tantalum nitride (space group No. 187), vacancy-mediated Fe diffusion, N-substitutional, in a pair with V_N, rich limits at Δμi = 0 or zero vacancy formation energy, whichever is reached first, without other compounds by optB86b-vdW on r2SCAN geometries (remark: the same calculation in r2SCAN missed its lab check; may not be converged with the cell's size; a lower path may be missing; diffusion in real samples may be far faster) -> activation energy of diffusion with equilibrium vacancies, Ta-rich 3.86 eV, activation energy of diffusion with equilibrium vacancies, N-rich 6.53 eV
tantalum carbide (space group No. 225), free-standing 0.63 nm thick (110) film, conduction along [11̄0] at 300 K, 4 atomic planes thick by RPBE on rescaled r2SCAN geometries (remark: not checked against measurements) -> Sharvin conductance per unit width with EF shifted by -0.2 eV 6.22 G₀/nm, Sharvin conductance per unit width with EF shifted by -0.1 eV 6.24 G₀/nm, Sharvin conductance per unit width with EF shifted by +0.1 eV 5.79 G₀/nm, Sharvin conductance per unit width with EF shifted by +0.2 eV 5.64 G₀/nm